Calculated properties

With Boltzmann equation in the hybrid HSE06+D3, we obtain for BiTeSe [C2/m] (remark: without scattering by electrons) a highest-to-lowest directional ratio of lattice thermal conductivity κ$_l$ at 300 K obtained by solving the BTE with HSE06 of 4.64, a smallest eigenvalue of κ$_{lat}$ (HSE06, phonon BTE, T = 300 K) of 0.84 W/m·K and an average lattice thermal conductivity at 300 K (HSE06) of 2.21 W/m·K.
Calculations on YHfSn [P4/nmm] with DFT (r2SCAN) yield a shear modulus G of 42 GPa.
With DD-r²SCANH with spin-orbit coupling, we obtain for Cd$_3$O(OH)$_4$ [P$\bar{3}$m1] a computed band gap of 3.64 eV.
Calculations on Fe$_5$Ag$_4$ [I4/mmm] with DFT (r2SCAN) yield a computed band gap of 0.00 eV.
With DFT (r2SCAN), we obtain for PuNiC$_2$ [Amm2] a computed band gap of 0.00 eV.
Calculations on AlSb [F-43m] with derived from first-order quasi-harmonic phonons in HSE06 (with r²SCAN's k-mesh correction) yield an absolute deviation of the average CLTE at 300 K from 17 × 10⁻⁶/K, calculated with HSE06 of 12.77 ppm/K.
With spin-polarised G0W0 from r²SCAN+U, we obtain for Ti2VO4 [Fdd2] (start: r²SCAN+U) an energy of the lowest unoccupied d state above the CBM (G0W0 from r2SCAN+U) of 0.00 eV.
Calculations on U$_2$Co$_2$In [P4/mbm] with DFT (r2SCAN) yield a largest local moment of 1.89 μ_B, a μ$_{0M}$ of 0.39 T and a Fermi-level spin polarization magnitude of 39 %.